Computed values

Task: estimate the r²SCAN+rVV10 result for ZrSeS on MoS2.
Answer: binding energy 15.55 meV/Å², spacing 3.369 Å and interface dipole 0.013 eV

Task: estimate the r²SCAN+rVV10 result for a bilayer with MoS₂ on top of WSi₂N₄.
Answer: binding energy 19.45 meV/Å², spacing 3.246 Å and interface dipole 0.161 eV

Q: What does r²SCAN+rVV10 give for Mo0.25W0.75Se2 on WSSe?
A: The binding energy is 17.70 meV/Å², the spacing is 3.533 Å and the interface dipole is 0.028 eV.

Q: What does r²SCAN+rVV10 give for Sb2Te3 on WSi2N4?
A: The binding energy is 16.37 meV/Å², the spacing is 3.541 Å and the interface dipole is 0.144 eV.